When n-type carriers in monoclinic ZnMo2O7 [No. 4] is calculated with r2SCAN + spin-orbit coupling (remark: The electrons are so heavy that they may hop rather than move in bands, which the calculation assumes), the thermopower S with 1e+18 carriers/cm³ at 600 K is -828 μV K⁻¹, the thermopower S with 1e+19 carriers/cm³ at 600 K is -630 μV K⁻¹, the thermopower S with 1e+20 carriers/cm³ at 600 K is -432 μV K⁻¹ and the thermopower S with 1e+21 carriers/cm³ at 600 K is -237 μV K⁻¹. We ran r2SCAN + spin-orbit coupling on electrons in Sr2GeO4 [P21/c] and found that its thermopower S with 1e+18 carriers/cm³ at 600 K is -469 μV K⁻¹, its thermopower S with 1e+19 carriers/cm³ at 600 K is -274 μV K⁻¹ and its thermopower S with 1e+20 carriers/cm³ at 600 K is -107 μV K⁻¹. When n-type carriers in t-zirconium dioxide is calculated with r2SCAN + spin-orbit coupling, the thermopower S with 1e+18 carriers/cm³ at 600 K is -588 μV K⁻¹, the thermopower S with 1e+19 carriers/cm³ at 600 K is -391 μV K⁻¹, the thermopower S with 1e+20 carriers/cm³ at 600 K is -205 μV K⁻¹ and the thermopower S with 1e+21 carriers/cm³ at 600 K is -103 μV K⁻¹. When n-type carriers in rhombohedral thallium hexafluoroantimonate [No. 166] is calculated with HSE06 + spin-orbit coupling, the thermopower S with 1e+18 carriers/cm³ at 600 K is -665 μV K⁻¹, the thermopower S with 1e+19 carriers/cm³ at 600 K is -467 μV K⁻¹, the thermopower S with 1e+20 carriers/cm³ at 600 K is -272 μV K⁻¹ and the thermopower S with 1e+21 carriers/cm³ at 600 K is -107 μV K⁻¹. We ran r2SCAN + spin-orbit coupling on n-type carriers in orthorhombic BaCaMgAs2 [No. 36] (remark: The undoped crystal's own electrons and holes change the coefficient by 10 μV/K or more up to 10¹⁸ per cm³ at 900 K, and the second set's often at heavier doping and lower temperature too. Those values hang on the gap, and on giving electrons and holes the same relaxation time. r2SCAN usually makes a gap too narrow. HSE06 gives these bands a gap of 1.19 eV) and found that its thermopower S with 1e+18 carriers/cm³ at 600 K is -492 μV K⁻¹, its thermopower S with 1e+19 carriers/cm³ at 600 K is -297 μV K⁻¹, its thermopower S with 1e+20 carriers/cm³ at 600 K is -131 μV K⁻¹ and its thermopower S with 1e+21 carriers/cm³ at 600 K is -61 μV K⁻¹. We ran DFT-HSE06 on n-type carriers in trigonal erbium oxysulfide [No. 164] and found that its thermopower S with 1e+18 carriers/cm³ at 600 K is -606 μV K⁻¹, its thermopower S with 1e+19 carriers/cm³ at 600 K is -408 μV K⁻¹, its thermopower S with 1e+20 carriers/cm³ at 600 K is -220 μV K⁻¹ and its thermopower S with 1e+21 carriers/cm³ at 600 K is -78 μV K⁻¹. We ran r2SCAN + spin-orbit coupling on n-type carriers in rhombohedral Pb5I2F8 [No. 160] and found that its thermopower S with 1e+18 carriers/cm³ at 600 K is -679 μV K⁻¹, its thermopower S with 1e+19 carriers/cm³ at 600 K is -480 μV K⁻¹, its thermopower S with 1e+20 carriers/cm³ at 600 K is -281 μV K⁻¹ and its thermopower S with 1e+21 carriers/cm³ at 600 K is -81 μV K⁻¹. We ran HSE06 + spin-orbit coupling on valence-band holes in monoclinic bismuth(III) sulfide [No. 12] and found that its thermopower S with 1e+18 carriers/cm³ at 600 K is 557 μV K⁻¹, its thermopower S with 1e+19 carriers/cm³ at 600 K is 396 μV K⁻¹, its thermopower S with 1e+20 carriers/cm³ at 600 K is 207 μV K⁻¹ and its thermopower S with 1e+21 carriers/cm³ at 600 K is 74 μV K⁻¹. We ran HSE06 + spin-orbit coupling on valence-band holes in hexagonal ordered W0.875Mo0.125Se2 [No. 187] and found that its thermopower S with 1e+18 carriers/cm³ at 600 K is 603 μV K⁻¹, its thermopower S with 1e+19 carriers/cm³ at 600 K is 406 μV K⁻¹, its thermopower S with 1e+20 carriers/cm³ at 600 K is 216 μV K⁻¹ and its thermopower S with 1e+21 carriers/cm³ at 600 K is 67 μV K⁻¹. We ran r2SCAN + spin-orbit coupling on holes in Ca2(Se2O5)(SeO3) [P-1] (remark: The holes are so heavy that they may hop rather than move in bands, which the calculation assumes) and found that its thermopower S with 1e+18 carriers/cm³ at 600 K is 779 μV K⁻¹, its thermopower S with 1e+19 carriers/cm³ at 600 K is 581 μV K⁻¹, its thermopower S with 1e+20 carriers/cm³ at 600 K is 382 μV K⁻¹ and its thermopower S with 1e+21 carriers/cm³ at 600 K is 184 μV K⁻¹. We ran r2SCAN + spin-orbit coupling on n-type carriers in rhombohedral InAlO3 [No. 148] and found that its thermopower S with 1e+18 carriers/cm³ at 600 K is -432 μV K⁻¹, its thermopower S with 1e+19 carriers/cm³ at 600 K is -240 μV K⁻¹ and its thermopower S with 1e+20 carriers/cm³ at 600 K is -85 μV K⁻¹. We ran r2SCAN + spin-orbit coupling on n-type carriers in orthorhombic ordered Hg0.25Zn0.75S [No. 31] and found that its thermopower S with 1e+18 carriers/cm³ at 600 K is -365 μV K⁻¹, its thermopower S with 1e+19 carriers/cm³ at 600 K is -180 μV K⁻¹ and its thermopower S with 1e+20 carriers/cm³ at 600 K is -58 μV K⁻¹. We ran HSE06 + spin-orbit coupling on electrons in sulvanite Cu3NbS4 [P-43m] and found that its thermopower S with 1e+18 carriers/cm³ at 600 K is -703 μV K⁻¹, its thermopower S with 1e+19 carriers/cm³ at 600 K is -504 μV K⁻¹, its thermopower S with 1e+20 carriers/cm³ at 600 K is -308 μV K⁻¹ and its thermopower S with 1e+21 carriers/cm³ at 600 K is -128 μV K⁻¹. When n-type carriers in orthorhombic SrAg2SnSe4 [No. 23] is calculated with HSE06 + spin-orbit coupling, the thermopower S with 1e+18 carriers/cm³ at 600 K is -413 μV K⁻¹, the thermopower S with 1e+19 carriers/cm³ at 600 K is -224 μV K⁻¹ and the thermopower S with 1e+20 carriers/cm³ at 600 K is -85 μV K⁻¹. When valence-band holes in rhombohedral BiZnO3 [No. 146] is calculated with HSE06 + spin-orbit coupling, the thermopower S with 1e+18 carriers/cm³ at 600 K is 765 μV K⁻¹, the thermopower S with 1e+19 carriers/cm³ at 600 K is 567 μV K⁻¹, the thermopower S with 1e+20 carriers/cm³ at 600 K is 368 μV K⁻¹ and the thermopower S with 1e+21 carriers/cm³ at 600 K is 171 μV K⁻¹. We ran HSE06 + spin-orbit coupling on valence-band holes in triclinic Rb2AgPS4 [No. 2] and found that its thermopower S with 1e+18 carriers/cm³ at 600 K is 743 μV K⁻¹, its thermopower S with 1e+19 carriers/cm³ at 600 K is 545 μV K⁻¹, its thermopower S with 1e+20 carriers/cm³ at 600 K is 347 μV K⁻¹ and its thermopower S with 1e+21 carriers/cm³ at 600 K is 156 μV K⁻¹. When valence-band holes in orthorhombic CaMgGe [No. 62] is calculated with r2SCAN + spin-orbit coupling (remark: The undoped crystal's own electrons and holes change the coefficient by 10 μV/K or more up to 10¹⁸ per cm³ at 300 K, up to 10¹⁹ at 600 K and up to 10²⁰ at 900 K, and the second set's often at heavier doping and lower temperature too. Those values, of which some even have their sign reversed, hang on the gap, and on giving electrons and holes the same relaxation time. r2SCAN usually makes a gap too narrow. HSE06 gives these bands a gap of 0.27 eV), the thermopower S with 1e+18 carriers/cm³ at 600 K is 3 μV K⁻¹, the thermopower S with 1e+19 carriers/cm³ at 600 K is 117 μV K⁻¹, the thermopower S with 1e+20 carriers/cm³ at 600 K is 147 μV K⁻¹ and the thermopower S with 1e+21 carriers/cm³ at 600 K is 67 μV K⁻¹. When valence-band holes in orthorhombic NaIO2F2 [No. 63] is calculated with HSE06 + spin-orbit coupling, the thermopower S with 1e+18 carriers/cm³ at 600 K is 839 μV K⁻¹, the thermopower S with 1e+19 carriers/cm³ at 600 K is 641 μV K⁻¹, the thermopower S with 1e+20 carriers/cm³ at 600 K is 442 μV K⁻¹ and the thermopower S with 1e+21 carriers/cm³ at 600 K is 242 μV K⁻¹. When n-type carriers in rhombohedral La3BiTe3 [No. 148] is calculated with HSE06 + spin-orbit coupling, the thermopower S with 1e+18 carriers/cm³ at 600 K is -387 μV K⁻¹, the thermopower S with 1e+19 carriers/cm³ at 600 K is -346 μV K⁻¹, the thermopower S with 1e+20 carriers/cm³ at 600 K is -172 μV K⁻¹ and the thermopower S with 1e+21 carriers/cm³ at 600 K is -61 μV K⁻¹. When electrons in Sr2PtHfO6 [C2/m] is calculated with HSE06 + spin-orbit coupling, the thermopower S with 1e+18 carriers/cm³ at 600 K is -678 μV K⁻¹, the thermopower S with 1e+19 carriers/cm³ at 600 K is -480 μV K⁻¹, the thermopower S with 1e+20 carriers/cm³ at 600 K is -285 μV K⁻¹ and the thermopower S with 1e+21 carriers/cm³ at 600 K is -112 μV K⁻¹. When valence-band holes in monoclinic calcium amide [No. 14] is calculated with r2SCAN + spin-orbit coupling, the thermopower S with 1e+18 carriers/cm³ at 600 K is 786 μV K⁻¹, the thermopower S with 1e+19 carriers/cm³ at 600 K is 588 μV K⁻¹, the thermopower S with 1e+20 carriers/cm³ at 600 K is 391 μV K⁻¹ and the thermopower S with 1e+21 carriers/cm³ at 600 K is 200 μV K⁻¹. When valence-band holes in tetragonal SrCa2F6 [No. 139] is calculated with HSE06 + spin-orbit coupling, the thermopower S with 1e+18 carriers/cm³ at 600 K is 867 μV K⁻¹, the thermopower S with 1e+19 carriers/cm³ at 600 K is 668 μV K⁻¹, the thermopower S with 1e+20 carriers/cm³ at 600 K is 471 μV K⁻¹ and the thermopower S with 1e+21 carriers/cm³ at 600 K is 277 μV K⁻¹. We ran r2SCAN + spin-orbit coupling on n-type carriers in orthorhombic AgTaS3 [No. 63] (remark: The undoped crystal's own electrons and holes change the coefficient by 10 μV/K or more up to 10¹⁹ per cm³ at 300 K, up to 10²⁰ at 600 K and up to 10²⁰ at 900 K, and the second set's often at heavier doping and lower temperature too. Those values, of which some even have their sign reversed, hang on the gap, and on giving electrons and holes the same relaxation time. r2SCAN usually makes a gap too narrow. HSE06 gives these bands a gap of 0.41 eV) and found that its thermopower S with 1e+18 carriers/cm³ at 600 K is 25 μV K⁻¹, its thermopower S with 1e+19 carriers/cm³ at 600 K is -10 μV K⁻¹, its thermopower S with 1e+20 carriers/cm³ at 600 K is -118 μV K⁻¹ and its thermopower S with 1e+21 carriers/cm³ at 600 K is -54 μV K⁻¹. We ran HSE06 + spin-orbit coupling on valence-band holes in cubic ordered GaSb0.25As0.75 [No. 215] and found that its thermopower S with 1e+18 carriers/cm³ at 600 K is 517 μV K⁻¹, its thermopower S with 1e+19 carriers/cm³ at 600 K is 322 μV K⁻¹, its thermopower S with 1e+20 carriers/cm³ at 600 K is 152 μV K⁻¹ and its thermopower S with 1e+21 carriers/cm³ at 600 K is 60 μV K⁻¹.